At the PBE level, LiIr (P-6m2) shows a net moment of 0.00 μB/atom. According to r²SCAN+rVV10, TlAuS<sub>2</sub> (#14) has a density of 7.91 g/cm³ and a cohesive energy of 3.30 eV/atom. At the r2SCAN level, Re<sub>3</sub>AsS<sub>3</sub> (#148) shows a net moment of 0.00 μB/atom. At the r2SCAN level, TiCo3Be2 (P-3m1) shows a volume of 10.0 Å³/atom. According to PBEsol, A-type Eu<sub>2</sub>O<sub>3</sub> has an energy to lift an f electron into the empty bands, in the Hubbard-I limit of 7.6 eV. At the PBE level, KLi<sub>3</sub>Bi (#164) shows a net moment of 0.00 μB/atom. At the r²SCAN+U level, Na<sub>2</sub>FeO<sub>3</sub> (#70) shows a net moment of 0.00 μB/atom. In experiments on NaGaO2 (Pna21), the density is 3.91 g/cm³ (β-NaFeO2 type). At the HSE06 level, NaGaO<sub>2</sub> (#33) shows a calculated least direct gap of 4.65 eV, a density of 3.91 g/cm³ and an energy above competing phases of -136 meV/atom. According to r2SCAN, Nb<sub>4</sub>Co<sub>8</sub>Al<sub>3</sub>Si (#221) has a calculated band gap of 0.00 eV. At the r2SCAN level, Pd<sub>4</sub>CuHg<sub>2</sub>Sn (#123) shows an energy of formation of -0.30 eV/atom. At the r2SCAN level, Ta3Sb (Pm-3n) shows a shear modulus of 92 GPa and a Young's modulus of 238 GPa. At the HSE06 level, TlAgS (#11) shows a calculated band gap of 0.98 eV.